Relaxed structures from a DFT study of these cases:
- an O vacancy with 2 N in place of 2 O beside it near the interface of Al2O3 on Al0.25Ga0.75N(0001)
- an O vacancy near the interface of Al2O3 on Al0.25Ga0.75N(0001)

They can include metastable forms and reference structures, such as a clean host or a free molecule. Learned potentials proposed many of the starting structures, and made any amorphous part.

A periodic cell (Al71Ga56H4N77O76, charge -2), relaxed in HSE06:
284
Lattice="11.4785 0 0 -0.4415 11.47 0 -0.3357 -0.4538 23.5157" pbc="T T T"
N 3.492 0.89 0.017
N 5.573 3.183 0.05
N 2.526 4.004 0.117
N 10.947 4.798 0.105
N 7.839 5.498 0.072
N 0.801 10.093 0.058
N 0.355 1.687 0.196
N 8.721 2.403 0.153
N 4.706 6.295 0.2
N 6.92 8.598 0.188
N 6.533 0.17 0.318
N 1.734 7.087 0.278
N 10.038 7.849 0.32
N 3.952 9.337 0.255
N 9.11 10.926 0.317
Al 5.17 1.464 0.73
Ga 2.182 2.184 0.719
Ga 10.474 3.013 0.744
Ga 7.344 3.722 0.686
Ga 4.315 4.47 0.764
Ga 1.216 5.259 0.797
Ga 9.569 6.004 0.799
Ga 6.533 6.768 0.776
Al 3.486 7.581 0.841
Ga 0.351 8.356 0.846
Ga 2.565 10.628 0.753
Ga 10.952 11.343 0.796
Al 8.281 0.723 0.876
Ga 8.666 9.098 0.891
Al 5.666 9.842 0.862
N 5.162 1.401 2.671
N 2.145 2.177 2.694
N 10.507 2.977 2.696
N 7.388 3.732 2.683
N 4.305 4.498 2.721
N 1.231 5.31 2.749
N 6.512 6.806 2.728
N 3.39 7.569 2.726
N 5.652 9.9 2.744
N 2.543 10.677 2.714
N 10.939 11.378 2.74
N 8.233 0.689 2.752
N 9.603 6.02 2.754
N 0.385 8.315 2.785
N 8.717 9.098 2.806
Al 6.494 0.192 3.338
Al 3.433 0.939 3.335
Ga 0.356 1.706 3.35
Ga 8.726 2.483 3.35
Ga 5.628 3.203 3.32
Ga 2.541 3.984 3.344
Ga 4.743 6.291 3.349
Ga 3.859 9.374 3.345
Ga 10.941 4.754 3.376
Ga 7.822 5.51 3.352
Al 1.674 7.052 3.369
Ga 10.059 7.813 3.377
Ga 6.945 8.586 3.399
Ga 0.799 10.124 3.392
Ga 9.154 10.897 3.389
N 6.51 0.191 5.233
N 3.393 0.908 5.247
N 0.301 1.732 5.302
N 8.773 2.486 5.301
N 5.631 3.225 5.271
N 2.535 3.986 5.291
N 10.917 4.713 5.328
N 7.797 5.554 5.297
N 4.783 6.324 5.297
N 1.656 7.044 5.262
N 10.023 7.848 5.319
N 6.977 8.574 5.339
N 3.827 9.396 5.289
N 0.814 10.139 5.331
N 9.16 10.849 5.336
Ga 8.274 0.692 5.928
Ga 5.165 1.442 5.904
Ga 2.084 2.204 5.948
Al 10.491 2.967 5.947
Ga 7.404 3.744 5.918
Ga 4.311 4.52 5.899
Ga 1.211 5.263 5.95
Ga 9.591 6.034 5.917
Al 6.518 6.819 5.905
Ga 3.421 7.589 5.918
Ga 0.337 8.336 5.93
Al 8.72 9.094 5.93
Ga 5.622 9.878 5.913
Al 2.54 10.643 5.921
Ga 11.377 -0.07 5.961
N 5.145 1.461 7.847
N 10.482 2.913 7.849
N 4.262 4.514 7.832
N 9.602 6.02 7.84
N 6.518 6.83 7.775
N 8.735 9.11 7.813
N 5.567 9.892 7.846
N 2.551 10.624 7.814
N -0.071 -0.035 7.907
N 8.269 0.72 7.878
N 2.043 2.243 7.917
N 7.424 3.708 7.854
N 1.239 5.239 7.911
N 3.427 7.634 7.86
N 0.341 8.327 7.865
Ga 5.621 3.252 8.45
Ga 4.769 6.321 8.449
Ga 6.485 0.201 8.506
Ga 3.381 0.938 8.513
Al 8.733 2.465 8.472
Al 2.561 3.989 8.483
Ga 10.886 4.734 8.512
Ga 7.816 5.548 8.48
Ga 1.672 7.065 8.504
Ga 10.043 7.798 8.496
Ga 6.94 8.626 8.468
Al 3.842 9.393 8.462
Ga 0.792 10.105 8.53
Ga 9.179 10.894 8.499
Al 0.312 1.703 8.552
N 3.826 9.434 10.348
N 8.761 2.48 10.353
N 5.591 3.287 10.379
N 2.637 3.996 10.386
N 7.771 5.553 10.373
N 4.764 6.302 10.352
N 10.05 7.771 10.412
N 6.912 8.765 10.375
N 9.206 10.904 10.432
N 6.435 0.232 10.456
N 3.349 0.912 10.475
N 0.288 1.692 10.498
N 10.87 4.704 10.455
N 1.685 7.045 10.465
N 0.83 10.058 10.482
Ga 7.402 3.766 10.934
Ga 1.209 5.219 10.887
Ga 5.108 1.536 11.028
Al 4.373 4.587 10.978
Ga 3.493 7.613 10.959
Ga 8.738 9.116 10.969
Al 5.561 9.938 10.999
Ga 8.264 0.696 11.063
Ga 2.063 2.253 11.076
Al 10.445 2.957 11.052
Ga 0.311 8.261 11.123
Al 2.526 10.617 11.096
Ga -0.081 -0.184 11.193
Ga 9.482 6.017 11.236
Ga 6.497 6.904 11.239
H 8.283 0.64 12.599
O 1.149 5.027 12.715
O 5.19 9.972 12.722
O 7.307 3.323 12.751
O 4.692 4.748 12.756
O 3.882 7.507 12.775
O 9.03 8.914 12.782
O 4.717 2.01 12.854
O 10.402 2.999 12.877
O 2.506 10.817 12.882
O 1.861 2.47 12.994
N 8.893 6.049 12.995
O 0.251 7.895 13.009
O -0.289 10.691 12.985
Al 7.915 7.585 13.261
Al 5.683 3.374 13.636
Al 0.482 3.625 13.7
Al 8.762 2.932 13.775
Al 3.948 6.043 13.776
Al 0.775 6.395 13.788
Al 5.196 8.409 13.773
Al 10.486 9.07 13.945
Al 4.056 10.84 13.862
Al 3.299 2.171 13.983
Al 1.085 11.095 14.161
O 8.72 1.318 14.602
O -0.343 5.287 14.609
O 2.369 6.196 14.642
N 6.902 8.481 14.551
Al 9.323 5.763 14.733
O 5.58 0.409 14.819
O 4.153 3.507 14.858
O 5.038 6.73 14.917
O 4.104 9.374 14.884
O 3.168 0.656 14.957
O 0.456 0.776 15.068
O 6.712 2.93 15.095
O 9.069 3.97 15.13
O 9.929 7.593 15.059
O 9.479 10.184 15.07
Al 10.17 0.428 15.239
O 0.814 9.648 15.163
Al 7.084 1.093 15.413
O 0.859 3.324 15.424
O 7.541 5.831 15.64
Al 7.947 9.509 15.655
Al 6.528 7.249 15.903
Al 7.534 4.14 16.22
Al -0.154 4.73 16.35
O 7.302 11.007 16.346
Al 4.566 0.754 16.351
Al 2.363 6.325 16.414
Al 0.551 1.911 16.55
Al 4.375 3.847 16.59
Al 4.022 9.029 16.57
O 10.319 1.266 16.775
O 2.525 8.069 16.791
Al 1.017 9.114 16.796
O 9.777 5.73 16.921
O 0.78 6.061 16.926
Al 9.699 7.521 16.85
O 8.05 8.222 16.899
O 6.192 1.328 17.035
O 3.837 2.247 17.139
O 5.327 7.955 17.196
O 5.938 4.37 17.263
O 3.295 5.101 17.298
O 3.971 10.667 17.311
O 10.869 8.767 17.38
O -0.22 3.394 17.572
O 8.504 3.701 17.721
Al 7.206 0.242 17.881
O 1.518 1.323 18.015
Al 9.621 2.372 17.952
O 1.612 9.816 18.391
O 8.504 1.075 18.637
Al 9.087 5.271 18.576
Al 3.254 2.225 18.802
Al 5.089 7.579 18.906
O 9.735 7.17 18.979
Al 10.268 9.159 19.022
Al 1.52 -0.094 19.116
Al 5.892 4.54 19.055
O 5.92 10.699 19.07
O 2.104 3.588 19.225
Al 2.932 5.218 19.228
Al 4.097 10.574 19.202
O -0.625 10.898 19.217
Al 0.272 3.355 19.339
O 4.656 5.925 19.314
O 3.774 8.73 19.277
O 8.691 10.017 19.265
O 1.7 6.567 19.387
O 3.41 0.532 19.491
O 10.557 2.047 19.495
O 4.777 3.198 19.549
O 10.646 4.845 19.546
Al 1.974 8.369 19.534
Al 9.85 0.372 19.565
O 7.523 5.13 19.596
Al -0.164 6.584 19.719
Al 7.106 9.597 19.722
O 6.496 8.005 19.808
O 0.159 8.444 20.004
O 1.596 -0.343 21.034
O 6.705 2.007 21.236
O 0.545 3.51 21.227
O 3.043 5.035 21.176
O 4.005 10.539 21.197
O 9.279 0.529 21.295
O 3.406 2.203 21.447
Al 5.214 2.86 21.413
O 5.786 4.677 21.438
O 2.078 8.595 21.359
Al 3.194 0.377 21.541
O 8.926 3.765 21.483
Al 7.582 5.043 21.514
O 10.838 6.292 21.488
O 7.215 9.672 21.499
O 8.013 6.838 21.62
O 4.83 7.558 21.615
O 10.013 9.193 21.625
Al 0.488 9.512 21.618
Al 2.238 3.554 21.744
Al 10.59 4.467 21.688
Al 8.326 2.038 21.77
Al 4.463 5.815 21.843
Al 6.622 7.987 21.753
Al 3.693 8.931 21.902
Al 9.628 7.457 22.003
Al 8.735 10.389 22.009
H 0.015 1.214 22.693
H 6.22 -0.304 22.81
H 1.365 6.657 22.775

A periodic cell (Al71Ga56H4N77O76, charge -2), relaxed in HSE06:
284
Lattice="11.4785 0 0 -0.4415 11.47 0 -0.3357 -0.4538 23.5157" pbc="T T T"
N 3.488 0.886 0.02
N 5.573 3.18 0.056
N 2.526 4.002 0.117
N 10.947 4.794 0.113
N 7.839 5.494 0.077
N 0.8 10.091 0.062
N 0.354 1.684 0.2
N 8.721 2.399 0.158
N 4.705 6.292 0.202
N 6.918 8.595 0.194
N 6.53 0.167 0.322
N 1.733 7.085 0.283
N 10.036 7.846 0.327
N 3.949 9.335 0.259
N 9.108 10.924 0.321
Al 5.167 1.461 0.731
Ga 2.18 2.183 0.72
Ga 10.473 3.01 0.749
Ga 7.343 3.718 0.689
Ga 4.314 4.468 0.764
Ga 1.217 5.256 0.799
Ga 9.569 6.001 0.804
Ga 6.531 6.764 0.778
Al 3.484 7.578 0.843
Ga 0.35 8.354 0.849
Ga 2.563 10.626 0.756
Ga 10.951 11.34 0.799
Al 8.279 0.719 0.879
Ga 8.664 9.095 0.894
Al 5.663 9.839 0.866
N 5.158 1.397 2.674
N 2.142 2.175 2.697
N 10.505 2.974 2.701
N 7.386 3.729 2.687
N 4.302 4.496 2.724
N 6.51 6.802 2.732
N 3.388 7.565 2.73
N 5.649 9.897 2.749
N 2.539 10.673 2.719
N 10.937 11.374 2.744
N 8.23 0.685 2.756
N 1.229 5.307 2.754
N 9.602 6.016 2.759
N 0.383 8.311 2.79
N 8.715 9.094 2.81
Al 6.49 0.188 3.34
Al 3.429 0.935 3.336
Ga 5.625 3.2 3.32
Ga 2.538 3.981 3.347
Ga 3.855 9.37 3.347
Ga 0.354 1.702 3.352
Ga 8.724 2.48 3.35
Ga 10.94 4.751 3.379
Ga 7.819 5.507 3.355
Ga 4.74 6.288 3.352
Al 1.672 7.049 3.373
Ga 10.057 7.81 3.38
Ga 6.942 8.582 3.402
Ga 0.797 10.12 3.396
Ga 9.152 10.893 3.391
N 6.506 0.188 5.236
N 3.387 0.903 5.25
N 0.298 1.728 5.306
N 8.77 2.483 5.302
N 5.627 3.223 5.272
N 2.532 3.983 5.296
N 10.916 4.71 5.333
N 7.794 5.551 5.301
N 4.779 6.321 5.302
N 1.654 7.041 5.268
N 10.021 7.845 5.324
N 6.972 8.57 5.344
N 3.822 9.392 5.293
N 0.81 10.133 5.338
N 9.157 10.844 5.338
Ga 8.273 0.689 5.925
Ga 5.159 1.44 5.9
Ga 2.08 2.201 5.95
Al 10.488 2.963 5.948
Ga 7.4 3.739 5.918
Ga 4.308 4.518 5.903
Ga 9.588 6.03 5.919
Al 6.514 6.815 5.91
Ga 3.418 7.585 5.925
Ga 0.335 8.329 5.939
Al 8.717 9.089 5.932
Ga 5.616 9.875 5.915
Al 2.536 10.638 5.925
Ga 11.373 -0.074 5.963
Ga 1.209 5.261 5.957
N 5.136 1.462 7.842
N 10.479 2.909 7.849
N 4.259 4.513 7.838
N 9.6 6.016 7.842
N 6.513 6.826 7.782
N 8.73 9.103 7.816
N 5.558 9.891 7.85
N 2.546 10.618 7.82
N -0.077 -0.042 7.911
N 8.269 0.716 7.874
N 2.037 2.24 7.92
N 7.419 3.702 7.854
N 1.238 5.239 7.921
N 3.424 7.63 7.869
N 0.339 8.317 7.878
Ga 6.482 0.207 8.49
Ga 3.376 0.934 8.512
Al 8.729 2.461 8.472
Ga 5.617 3.249 8.451
Al 2.558 3.984 8.488
Ga 10.883 4.729 8.513
Ga 7.814 5.539 8.477
Ga 4.764 6.317 8.458
Ga 1.675 7.062 8.524
Ga 10.037 7.792 8.505
Ga 6.933 8.625 8.467
Al 3.836 9.387 8.469
Ga 0.784 10.1 8.533
Ga 9.172 10.886 8.502
Al 0.306 1.697 8.552
N 6.433 0.251 10.432
N 8.758 2.475 10.352
N 5.585 3.284 10.38
N 2.636 3.989 10.39
N 7.772 5.541 10.368
N 4.763 6.298 10.366
N 10.04 7.764 10.423
N 6.894 8.772 10.375
N 3.82 9.426 10.365
N 9.192 10.89 10.435
N 3.341 0.904 10.473
N 0.279 1.681 10.497
N 10.868 4.697 10.452
N 1.7 7.044 10.498
N 0.819 10.05 10.483
Ga 7.397 3.757 10.943
Ga 1.207 5.209 10.893
Ga 5.099 1.535 11.026
Al 4.372 4.579 10.988
Ga 3.515 7.607 10.999
Ga 8.719 9.104 10.986
Al 5.554 9.973 10.967
Ga 8.258 0.695 11.06
Ga 2.054 2.244 11.075
Al 10.44 2.949 11.054
Ga 0.302 8.254 11.132
Al 2.51 10.613 11.095
Ga -0.096 -0.196 11.189
Ga 9.482 5.999 11.24
Ga 6.507 6.895 11.223
H 8.265 0.622 12.595
O 1.111 5.005 12.71
O 5.179 10.113 12.697
O 7.292 3.288 12.753
O 4.706 4.74 12.759
O 4.043 7.514 12.835
O 8.971 8.874 12.802
O 4.693 1.98 12.856
O 10.388 2.978 12.876
O 2.464 10.802 12.88
O 1.84 2.456 12.985
N 8.889 5.993 12.999
O 0.22 7.875 13.01
O -0.333 10.654 12.978
Al 7.882 7.509 13.258
Al 5.668 3.349 13.648
Al 0.462 3.611 13.702
Al 5.221 8.613 13.684
Al 8.751 2.915 13.779
Al 4.008 6.025 13.828
Al 0.76 6.376 13.79
Al 10.444 9.036 13.947
Al 3.995 10.942 13.886
Al 3.266 2.173 13.988
Al 1.041 11.054 14.146
O 8.709 1.297 14.606
O -0.348 5.256 14.613
O 2.375 6.218 14.573
N 6.818 8.376 14.562
Al 9.325 5.728 14.742
O 5.578 0.438 14.844
O 4.14 3.477 14.848
O 3.174 0.638 14.941
O 4.122 9.418 14.865
O 9.904 7.565 15.049
O 0.441 0.748 15.054
O 6.705 2.929 15.107
O 9.066 3.94 15.14
O 9.429 10.152 15.069
Al 10.153 0.397 15.244
O 4.931 6.351 15.233
O 0.787 9.616 15.156
Al 7.088 1.094 15.43
O 0.886 3.303 15.414
O 7.576 5.818 15.653
Al 7.898 9.451 15.664
Al 6.429 7.134 15.915
Al 7.541 4.125 16.235
O 7.268 10.966 16.341
Al 4.589 0.789 16.378
Al -0.103 4.746 16.361
Al 2.457 6.339 16.352
Al 0.556 1.898 16.538
Al 4.397 3.903 16.562
Al 4.041 9.068 16.562
O 10.322 1.268 16.762
O 0.846 6.104 16.836
Al 9.688 7.508 16.84
O 2.567 8.086 16.755
Al 1.019 9.065 16.784
O 9.823 5.723 16.942
O 8.048 8.202 16.913
O 6.223 1.336 17.059
O 3.864 2.282 17.136
O 5.333 7.993 17.204
O 5.961 4.37 17.285
O 3.279 5.086 17.321
O 3.983 10.692 17.319
O 10.87 8.736 17.378
O -0.191 3.397 17.571
O 8.521 3.701 17.734
Al 7.218 0.219 17.885
Al 9.634 2.369 17.949
O 1.534 1.304 17.983
O 1.61 9.793 18.377
O 8.522 1.059 18.625
Al 9.099 5.27 18.588
Al 3.273 2.233 18.794
Al 5.083 7.585 18.907
O 9.73 7.159 19.008
Al 10.268 9.146 19.014
Al 1.527 -0.105 19.092
Al 5.894 4.54 19.071
O 5.927 10.691 19.081
O 2.109 3.574 19.243
Al 2.924 5.218 19.215
Al 4.104 10.577 19.214
O -0.62 10.889 19.197
Al 0.279 3.351 19.345
O 4.654 5.928 19.315
O 3.771 8.735 19.29
O 8.696 10.008 19.274
O 1.685 6.564 19.381
O 3.412 0.534 19.487
O 10.57 2.038 19.488
Al 1.969 8.366 19.538
Al 9.861 0.363 19.564
O 4.785 3.192 19.562
O 10.658 4.839 19.558
O 7.53 5.125 19.608
Al -0.168 6.584 19.741
Al 7.112 9.583 19.727
O 6.492 7.996 19.816
O 0.155 8.444 20.012
O 1.596 -0.349 21.024
O 6.708 2.001 21.244
O 0.544 3.499 21.237
O 3.039 5.039 21.175
O 4.004 10.542 21.203
O 9.285 0.526 21.295
Al 5.216 2.854 21.417
O 5.786 4.676 21.441
O 2.076 8.589 21.364
Al 3.189 0.376 21.54
O 3.409 2.199 21.457
O 8.929 3.76 21.49
Al 7.584 5.039 21.518
O 10.84 6.287 21.505
O 7.216 9.666 21.504
O 8.012 6.835 21.63
O 4.828 7.557 21.622
O 10.014 9.191 21.637
Al 0.486 9.511 21.619
Al 2.241 3.551 21.739
Al 10.593 4.461 21.695
Al 8.329 2.034 21.775
Al 4.46 5.813 21.842
Al 6.62 7.982 21.759
Al 3.69 8.93 21.903
Al 9.626 7.455 22.009
Al 8.735 10.387 22.012
H 0.012 1.213 22.697
H 6.218 -0.308 22.814
H 1.363 6.654 22.781
